trigonal Ag₂In₂MgSr [P3̄m1], +3% [11̄00]/[0001] shear strain; HSE06; mean density of states in a window of roughly ±0.2 eV centred on EF 0.372 states/eV per atom; energy relative to the unstrained structure 1.174 meV/atom; shear stress component 0.488 GPa
TiCu2Ga [P4/mmm]; r²SCAN; mean density of states in a window of roughly ±0.2 eV centred on EF 0.908 states/eV per atom; mean magnitude of the group velocity on the Fermi surface 3.388 10⁵ m/s; unscreened plasma energy averaged over polarisation directions 4.996 eV; Drude ħω_p (ab-plane component) 4.127 eV; c-axis Drude plasma frequency 6.390 eV; orientationally averaged ρλ figure of merit 7.937 10⁻¹⁶ Ω m²
Ba4GeP [P4/mmm]; SCAN; mean density of states in a window of roughly ±0.2 eV centred on EF 0.625 states/eV per atom
Cu2STe [P-4m2], +2.4% biaxial strain in the (100) plane, other dimensions held; HSE06; mean density of states in a window of roughly ±0.2 eV centred on EF 0.472 states/eV per atom; mean magnitude of the group velocity on the Fermi surface 5.738 10⁵ m/s
AgCo2Al3 [P4/mmm]; GGA-PBEsol; mean density of states in a window of roughly ±0.2 eV centred on EF 0.515 states/eV per atom; polycrystalline shear modulus in the Voigt-Reuss-Hill approximation 67.73 GPa; polycrystalline Young's modulus (Hill) 176.7 GPa; C11 262.9 GPa; C12 90.91 GPa; C13 129.1 GPa
tetragonal Al₄Co₃Ru [P4/mmm]; GGA-PBEsol; mean density of states in a window of roughly ±0.2 eV centred on EF 0.388 states/eV per atom
monoclinic AgSn₂ [C2/m]; PBEsol+SOC; mean density of states in a window of roughly ±0.2 eV centred on EF 0.402 states/eV per atom
tetragonal CuMgPd₂ [P4/mmm]; r²SCAN (remark: doubtful); mean density of states in a window of roughly ±0.2 eV centred on EF 0.270 states/eV per atom